First-principles data

* MnFeCo3Ni3 in P4mm, +2.4% biaxial strain in the (001) plane: MEAM (force field) energy relative to the unstrained cell 9.444 meV/atom, mean in-plane stress, positive in tension 5.404 GPa
* SrCF in C2/m, -4.5% equibiaxial strain in (001), other strain components zero: PBEsol energy relative to the unstrained cell 35.19 meV/atom, mean in-plane stress, positive in tension -7.669 GPa
* NaVS<sub>2</sub> in R3m, +2% strain along [11-20], no Poisson relaxation: SevenNet-0 (machine-learned potential) (remark: not the ground state) energy relative to the unstrained cell 1.577 meV/atom, uniaxial stress, positive in tension 1.385 GPa
* ScP in P-6m2, +3% uniaxial strain along [11-20], other dimensions held: CHGNet 0.3.0 (machine-learned potential) energy relative to the unstrained cell 7.243 meV/atom, uniaxial stress, positive in tension 3.722 GPa
* Ta4CrW3N4 in I4mm, +3% biaxial strain in the (001) plane: r2SCAN (remark: doubtful) energy relative to the unstrained cell 42.57 meV/atom
* InGa5P2Sb4 in P3m1, +1.5% biaxial strain in the (0001) plane: r2SCAN energy relative to the unstrained cell 4.546 meV/atom, mean in-plane stress, positive in tension 1.825 GPa
* scheelite-type SrZnF<sub>4</sub>, (100)-plane biaxial strain: +0.5%: CHGNet 0.3.0 (machine-learned potential) energy relative to the unstrained cell 0.089 meV/atom, mean in-plane stress, positive in tension 0.273 GPa
* WCr2PtC in P4/mmm, +1% biaxial strain in the (001) plane, other dimensions held: HISS (remark: doubtful) energy relative to the unstrained cell 2.722 meV/atom, mean in-plane stress, positive in tension 4.481 GPa
* TaCo6Cu in P4/mmm, +3% uniaxial strain along [001]: EAM (force field) energy relative to the unstrained cell 3.596 meV/atom, uniaxial stress, positive in tension 3.311 GPa
* Ba<sub>3</sub>Ag<sub>2</sub>Sb<sub>4</sub> in C2/m, under +4.5% shear between [001] and [010]: PBEsol energy relative to the unstrained cell 2.292 meV/atom, shear stress 0.580 GPa
* NiAs-type scandium monotelluride, (10-10)-plane biaxial strain: -1%: SevenNet-0 (machine-learned potential) energy relative to the unstrained cell 1.260 meV/atom, mean in-plane stress, positive in tension -0.789 GPa
* ordered Cd<sub>0.25</sub>Hg<sub>0.75</sub>S in R3m, +0.8% uniaxial deformation along [1-100]: r2SCAN energy relative to the unstrained cell 0.212 meV/atom, uniaxial stress, positive in tension 0.355 GPa